Simulation summary

KPdH (100) (No. 63), thickness t = 13.6 Å by LDA -> electron affinity χ 3.07 eV